r²SCAN ΔSCF on r²SCAN+rVV10 geometries gives a C atom (bonded to H and 2 C, and to Si of the surface) of intact adsorbed pyridine on clean silicon (111) surface with its 2×2 adatom–rest-atom reconstruction (coverage 0.65 per nm²) (remark: not checked against measurements; the real surface's full reconstruction is left out) a core-level C 1s binding-energy shift (relative to C bonded to H and 2 C in gaseous pyridine, 1.39 and 1.39 Å from its heavy neighbours) of -1.89 eV, an initial-state part of the C 1s shift (relative to C bonded to H and 2 C in gaseous pyridine, 1.39 and 1.39 Å from its heavy neighbours) of 0.46 eV and a final-state (screening) part of the C 1s shift (relative to C bonded to H and 2 C in gaseous pyridine, 1.39 and 1.39 Å from its heavy neighbours) of -2.35 eV. PBEsol ΔSCF on r²SCAN+rVV10 geometries predicts that a C atom (in C2H5OZn; bonded to 3 H and C) of the adsorbed product of the step O-ZnEt* + N2O → O-Zn(OEt)* + N2 (earlier: ZnEt2 binds at O-H and loses Et as C2H6) on hydroxylated wurtzite ZnO(0001), with 5.6 bridging OH per nm² (coverage 0.92 per nm²) (remark: not checked against measurements; the slab has an unscreened polarization field; the product may have lower forms) has a core-level C 1s binding-energy shift relative to C bonded to 3 H and C in gaseous ZnEt2 of -2.51 eV.